compound; symmetry; case; functional; remark; result
SnIr₂U₂; P4/mbm; neutral tin vacancy (VSn), supercell of 30 atoms; rVV10; doubtful; net spin moment of the cell 12.7 μB
kagome-staircase nickel orthovanadate; -; zirconium atom occupying a vanadium lattice site (Zr(V)), 1 of 4 replaced; PBEsol; -; "net spin moment of the cell 11 μB; largest spin moment on one atom 1.474 μB"
LiNbO3-type lithium metatantalate; -; rhodium atom occupying a tantalum lattice site (RhTa), 1 of 8 replaced; r2SCAN; -; "net spin moment of the cell 2 μB; largest spin moment on one atom 1.028 μB"
K₂CsBr₃; P3̄m1; sulfur atom occupying a bromine lattice site (SBr) (next to 6 K), 1 of 12 replaced; PBEsol; -; "net spin moment of the cell 1 μB; largest spin moment on one atom 0.836 μB"
ZrBaSiO₅; C2/c; neutral hydrogen interstitial defect (Hᵢ), supercell of 32 atoms; r2SCAN; -; net spin moment of the cell 1 μB
Al₇Cr; Fm3̄m; neutral chromium antisite on the aluminum site (CrAl) (next to 12 Al), supercell of 32 atoms; HSE06; doubtful; net spin moment of the cell 17.63 μB
orthorhombic silicon(IV) sulfide; -; bismuth atom occupying a silicon lattice site (BiSi), 1 of 16 replaced; r²SCAN+rVV10; -; "net spin moment of the cell 1 μB; largest spin moment on one atom 0.272 μB"
Cs2Sr2AsBi; P4mm; Ge substituting for Bi, 1 in 4; r2SCAN; -; net spin moment of the cell 1 μB